At the r2SCAN level, tetragonal MgRh5V4 in P4/mmm (remark: metallic, and in good metals electrons carry most of the heat) shows a K/G of 2.18, a longitudinal acoustic velocity of 5.97 km s⁻¹, a v_t of 3.18 km s⁻¹, an average sound velocity of 3.56 km s⁻¹, a Θ_D of 441 K and a minimum lattice thermal conductivity of 1.2 W/mK. At the r2SCAN level, Ag3PO4 in Pmn21 shows a K/G of 8.26, a longitudinal acoustic velocity of 3.72 km s⁻¹, a v_t of 1.20 km s⁻¹, an average sound velocity of 1.37 km s⁻¹, a Θ_D of 169 K and a minimum lattice thermal conductivity of 0.58 W/mK.